## YAlIn2N4 (Cmmm, orthorhombic)
PBE results
mean bond length at the In site for 6-fold coordination: 2.314 Å

## (110)-oriented HfZrO4 surface (I41/a, tetragonal), 5.4-Å-thick slab
vdW-DF-cx results
E_vac − E_VBM: 5.17 eV

## (11-20)-oriented Ca2NH surface (P-3m1, trigonal), 5.3-Å-thick slab
PBEsol+D3 results
calculated bandgap: 0.80 eV

## Cs2YAgF6 (Fm-3m)
rev-vdW-DF2 results
remark: doubtful: it includes the strain energy of another functional's geometry
heat of formation: -3.07 eV/atom

## In2SeS (P3m1, trigonal), two-dimensional structure, 2 ML
HSE06@PBE results
remark: doubtful
E_vac − E_VBM: 6.45 eV

## VSSe (P3m1, trigonal), two-dimensional structure, 4 ML
PBE+D3(BJ) results
cleaving energy: 0.66 J/m^2

## (11-20)-oriented AgAl surface (P-6m2, hexagonal), 7.3-Å-thick slab
EAM (force field) results
surface energy σ: 1.12 J/m^2

## Pb2SeTe (P4mm, tetragonal), neutral V_Pb (next to 2 Se and 4 Te), cell size N_atoms = 32
r2SCAN results
average outward relaxation of the first-neighbor shell around the defect: 0.029 Å
max. displacement of host atoms: 0.249 Å

## (010)-oriented CsI3 surface (Pnma, orthorhombic), 6.8-Å-thick slab
SCAN results
remark: doubtful: it includes the strain energy of another functional's geometry
surface energy σ: 0.07 J/m^2

## Y2Sc2AlInN6 (P2/m, monoclinic)
revTPSS results
calculated bandgap: 0.77 eV

## (100)-oriented AlGaN2 surface (P-4m2, tetragonal), 4.7-Å-thick slab
r2SCAN+D3(BJ) results
electron affinity χ: 3.73 eV

## Pt2AgZn (P4/mmm), (110) surface, 4.0 Å film
PBEsol results
remark: doubtful
density of states within about 0.2 eV of the Fermi energy: 0.622 states/eV per atom

## (100)-oriented Pt2GeSi surface (Pmma, orthorhombic), 4.9-Å-thick slab
PBEsol results
average nearest-neighbor distance: 2.447 Å
height difference between the highest and lowest nuclei in the film: 2.552 Å
shortest interatomic contact: 2.430 Å

## MnTaO4 (C2/m, monoclinic)
PBEsol results
cell volume per atom: 12.6 Å³ per atom

## HfTiSi4 (Amm2, orthorhombic), Ga_Si (site 3 of 4), with 12.5% gallium
PBE results
a: 3.634 Å
b-axis length: 3.644 Å
lattice constant c: 14.08 Å
average distance from the dopant site to its 8 nearest neighbors: 2.683 Å
volume change per atom: 1.060 %

## (010)-oriented PtNiGeSi surface (Pmc21, orthorhombic), 5.9-Å-thick slab
PBEsol results
surface energy σ: 1.97 J/m^2

## InSb (P3m1, trigonal), neutral V_In, In-rich limit, 36-atom supercell
SevenNet-0 (machine-learned potential) results
formation enthalpy: 1.22 eV

## MgHgF4 (Cmmm), neutral Li interstitial, under -0.8% of biaxial strain in the (100) plane ({110} on the underlying tetragonal axes), 24-atom cell, from the pure elements
SevenNet-0 (machine-learned potential) results
formation enthalpy: -3.29 eV

## (001)-oriented NaLaO2 surface (I41/amd, tetragonal), 14.2-Å-thick slab
LDA results
electron affinity χ: 1.38 eV

## (100)-oriented GeSiO4 surface (P21, monoclinic), 4.4-Å-thick slab
PBE0@PBE results
calculated bandgap: 6.99 eV

## GaAl5P4Sb2 (Cm), Mg substituting for Al (site 3 of 5), 10% Mg
r2SCAN results
a: 21.27 Å
b-axis length: 3.910 Å
lattice constant c: 6.717 Å
average distance from the dopant site to its 4 nearest neighbors: 2.619 Å
volume change per atom: 0.336 %

## Zn3CdGe2Si2O12 (P1, triclinic)
mBJ results
harmonic average of the effective mass of holes over crystal directions: 2.411 mₑ

## PdNi4 (C2/m, monoclinic)
PBE results
density of states within about 0.4 eV of the Fermi energy: 1.530 states/eV per atom
spin polarisation near the Fermi level: -66.33 %
largest on-site spin moment: 0.749 μB

## 3R-CuRhO2, neutral V_Cu, 28-atom supercell, referenced to the pure elements
SevenNet-0+D3(BJ) (machine-learned potential) results
formation enthalpy: 0.56 eV